Calculated properties

## AgHg2BSe2S2 (Pmn21, #31)
DFT-LDA results
remark: doubtful: it includes the strain energy of another functional's geometry
mixing enthalpy with respect to Pmn21 AgHg2BS4 and Pmn21 AgHg2BSe4: -8.657 meV atom⁻¹